DFT results

Crystal & Symmetry & Functional & Sc-site bond length averaged over the 2 nearest neighbours [Å] \\
\hline
In1 S2 Sc1 & P2, No. 3 & DFT-PBEsol & 2.470 \\